Simulation summary

According to optB88-vdW on rev-vdW-DF2 geometries, an ordered monolayer of the carboxylic acid C7H6O2 (R-COOH → RCOO* + H*, R = phenyl, H* on a surface anion) on bare tetragonal SrTiO3(001), SrO-ended (coverage 3.3 molecules nm⁻², 1 per surface cell) (remark: not checked against measurements) has a ΔE_rxn per molecule (vs uncoated surface + gas, negative if favourable) of -2.76 eV.